ordered Sn$_{0.5}$Ge$_{0.5}$O$_2$ (Pbcn) was studied in r2SCAN+rVV10, where its formation energy equals -1.93 eV/atom.

BaMoO3 (P4/mmm) was studied in r2SCAN+U, where its atomic volume equals 13.6 Å³/atom.

AlTaSiO$_6$ (I4$_1$md) was studied in HSE06, where its theoretical E$_{gap}$ equals 3.90 eV.

W$_4$Tc (R$\bar{3}$m) was studied in r2SCAN, where its formation energy equals 0.04 eV/atom.